Computed values

zinc-blende InP (F-43m, no. 216), substitutional tantalum on the indium site (TaIn), neutral, 2 unpaired electrons by r2SCAN + T-matrix and Boltzmann transport (remark: this method missed its lab check; leaves out scattering by the defect's spin or reorientation) → threshold defect concentration (lowering the lattice thermal conductivity at 300 K by 10%) 1.5e+19 cm⁻³, threshold defect concentration (lowering the lattice thermal conductivity at 300 K by 50%) 2.1e+20 cm⁻³
BN (F-43m, no. 216), substitutional carbon on the boron site (CB), charge +1, no free-carrier scattering by r2SCAN + T-matrix and Boltzmann transport (remark: this method missed its lab check on dopants that give free carriers; the defect's scattering is probably a little low) → threshold defect concentration (lowering the lattice thermal conductivity at 300 K by 10%) 1.9e+20 cm⁻³
beta-Ga2O3 (C2/m, no. 12), substitutional arsenic on the gallium site (AsGa), octahedral Ga site, neutral, averaged over directions by PBEsol (partly with r2SCAN force constants) + T-matrix and Boltzmann transport (remark: the same calculation in r2SCAN missed its lab check) → threshold defect concentration (lowering the lattice thermal conductivity at 300 K by 10%) 1.1e+20 cm⁻³
zinc-blende GeSi, substitutional tungsten on the silicon site (WSi), ordered model, neutral, 2 unpaired electrons by r2SCAN + T-matrix and Boltzmann transport (remark: this method missed its lab check; leaves out scattering by the defect's spin or reorientation; the real, disordered material conducts heat much less well) → threshold defect concentration (lowering the lattice thermal conductivity at 300 K by 10%) 8.7e+17 cm⁻³, threshold defect concentration (lowering the lattice thermal conductivity at 300 K by 50%) 2.2e+19 cm⁻³
c-BAs, Cu substituting for B, defect charge -2, carrier-phonon scattering not included by HSE06 (partly with r2SCAN force constants) + T-matrix and Boltzmann transport (remark: the same calculation in r2SCAN missed its lab check on dopants that give free carriers) → threshold defect concentration (lowering the lattice thermal conductivity at 300 K by 10%) 4.1e+17 cm⁻³, threshold defect concentration (lowering the lattice thermal conductivity at 300 K by 50%) 4.5e+18 cm⁻³
bixbyite In2O3 (Ia-3, no. 206), substitutional gallium on the indium site (GaIn), S6-symmetric In site, charge +2, no free-carrier scattering by r2SCAN + T-matrix and Boltzmann transport (remark: this method missed its lab check on dopants that give free carriers; the defect's scattering is probably a little low; rough, as an atom is too loosely held to be harmonic) → threshold defect concentration (lowering the lattice thermal conductivity at 300 K by 10%) 1.7e+19 cm⁻³, threshold defect concentration (lowering the lattice thermal conductivity at 300 K by 50%) 3.1e+20 cm⁻³
2H-AlN, substitutional phosphorus on the nitrogen site (PN), neutral, averaged over directions by r2SCAN + T-matrix and Boltzmann transport (remark: this method missed its lab check) → threshold defect concentration (lowering the lattice thermal conductivity at 300 K by 10%) 7.3e+18 cm⁻³, threshold defect concentration (lowering the lattice thermal conductivity at 300 K by 50%) 1.3e+20 cm⁻³
4H-SiC, substitutional tungsten on the silicon site (WSi), 4H polytype, quasi-cubic (k) Si site, neutral, 2 unpaired electrons, averaged over directions by HSE06 (partly with r2SCAN force constants) + T-matrix and Boltzmann transport (remark: the same calculation in r2SCAN missed its lab check; leaves out scattering by the defect's spin or reorientation; from a small supercell, whose images affect the defect strongly) → threshold defect concentration (lowering the lattice thermal conductivity at 300 K by 10%) 9.3e+17 cm⁻³, threshold defect concentration (lowering the lattice thermal conductivity at 300 K by 50%) 2.8e+19 cm⁻³